[HSE06] Hf1 O4 Zr1 (space group Pc), Sr–Sc complex (Sr_Hf–Sc_Hf), polar orthorhombic phase, Hf and Zr in alternate (001) planes, charge 0, spin 1/2, about C1 symmetry, nucleus: Sr with 8 O at 2.32 to 3.12 Å, part of the defect, 2.32 Å from the atom with the most spin (remark: a lower, rearranged state exists; the isotropic part lacks core polarization): ⁸⁷Sr A-tensor principal component with the smallest absolute value = -12.2 MHz, ⁸⁷Sr A-tensor principal component (second largest in magnitude) = -12.2 MHz, ⁸⁷Sr principal hyperfine coupling constant of largest magnitude = -34.7 MHz